Simulation summary

As2Se3 in C2/m, no. 12, Ta interstitial defect (Ta_i)
functional: r2SCAN+rVV10 with HSE06 band edges
remark: a lower state may be missing; the guest may have taken a host atom's site; spin-orbit coupling matters here, and is left out; less sure for a partly filled d or f shell; a charge may not be stable; this method missed its lab check
charge-state transition level (4+/3+) referenced to the VBM: 0.13 eV
charge-state transition level (4+/3+) under the CBM: 0.93 eV

α-Al2O3 in R-3c, no. 167, W interstitial defect (W_i), net spin 0 μB at charge +4 and 1 μB at charge +3
functional: DD-r2SCAN
remark: the same atoms are lower as another defect; one charge is never the lowest (negative U); the spin is unsure; a lower electronic state was found; it has rearranged away from the named sites
charge-state transition level (4+/3+) referenced to the VBM: 3.98 eV
charge-state transition level (4+/3+) under the CBM: 6.17 eV

tetragonal BaTiO3 in P4mm, no. 99, substitutional Ce impurity at the Ba site (Ce_Ba)
functional: DFT-HSE06
remark: the perfect host is probably unstable at 0 K; less sure for a partly filled d or f shell; the host's gap is unsure; not checked against measurements
charge-state transition level (2+/+) referenced to the VBM: 1.56 eV
charge-state transition level (2+/+) under the CBM: 1.78 eV

BiSbTe3 in P2/m, interstitial Si, an ordered alloy
functional: DD-RSH-CAM + a hydrogenic model with r2SCAN's band mass
remark: an unsure finite-size correction; a lower state may be missing; spin-orbit coupling matters here, and is left out; not converged with the cell's size; this method missed its lab check
charge-state transition level (2+/+) referenced to the VBM: 0.47 eV
charge-state transition level (2+/+) under the CBM: 0.00 eV
charge-state transition level (+/0) referenced to the VBM: 0.47 eV
charge-state transition level (+/0) under the CBM: 0.00 eV

wurtzite GaN in P63mc, no. 186, substitutional Al impurity at the Ga site next to a Ga vacancy (Al_Ga–V_Ga), net spin 2 μB at charge -1 and 1 μB at charge -2
functional: DFT-r2SCAN
remark: this method missed its lab check
charge-state transition level (-/2-) referenced to the VBM: 1.34 eV
charge-state transition level (-/2-) under the CBM: 1.02 eV

HfZrO4 in P21, no. 4, substitutional Pt impurity at the Hf site (Pt_Hf), an ordered alloy
functional: G0W0 from r2SCAN + r2SCAN relaxation energies
remark: spin-orbit coupling matters here, and is left out; less sure for a partly filled d or f shell; the host's gap may be too narrow; not converged with the cell's size; not checked against measurements
charge-state transition level (0/-) referenced to the VBM: 2.83 eV
charge-state transition level (-/2-) referenced to the VBM: 3.07 eV
charge-state transition level (2-/4-) referenced to the VBM: 4.10 eV

tetragonal PbTiO3, K interstitial defect (K_i)
functional: r2SCAN with HSE06 band edges + a hydrogenic model with r2SCAN's band mass
remark: a lower state may be missing; the host's gap is unsure
charge-state transition level (+/0) referenced to the VBM: 3.04 eV
charge-state transition level (+/0) under the CBM: 0.01 eV

β-Si3N4 in P63/m, Al on Si's site next to Si on N's site, in its lowest form at each charge
functional: DFT-HSE06
remark: the pair may not be bound; its two charges lie on unlike sites or axes; not checked against measurements
charge-state transition level (0/2-) referenced to the VBM: 3.70 eV
pressure coefficient of the (0/-2) transition level relative to the valence band maximum: -13 meV/GPa
pressure coefficient of the energy separation from the (0/-2) level up to the CBM: 27 meV/GPa

α-quartz SiO2, substitutional Ag impurity at the Si site (Ag_Si), net spin 0 μB at charge -1 and 1 μB at charge -2
functional: DFT-r2SCAN
remark: this method missed its lab check
charge-state transition level (-/2-) referenced to the VBM: 3.83 eV
charge-state transition level (-/2-) under the CBM: 2.78 eV

zinc blende ZnSe, substitutional C impurity at the Zn site (C_Zn)
functional: G0W0 from r2SCAN + r2SCAN relaxation energies
remark: a charge may not be stable; the host's gap may be too narrow; not converged with the cell's size; not checked against measurements
charge-state transition level (+/0) referenced to the VBM: 1.44 eV
charge-state transition level (0/-) referenced to the VBM: 1.56 eV
charge-state transition level (-/2-) referenced to the VBM: 2.51 eV

InAl3P4 in P-43m, no. 215, substitutional vanadium impurity at the In site, an ordered alloy
functional: DFT-HSE06
remark: less sure for a partly filled d or f shell; the host's gap may be too narrow; this method missed its lab check
charge-state transition level (0/-) referenced to the VBM: 1.90 eV
charge-state transition level (0/-) under the CBM: 0.51 eV

argutite (GeO2), substitutional Y impurity at the Ge site (Y_Ge), net spin 1 μB at charge 0 and 0 μB at charge -1
functional: HISS
remark: this method missed its lab check
charge-state transition level (0/-) referenced to the VBM: 0.92 eV
charge-state transition level (0/-) under the CBM: 4.12 eV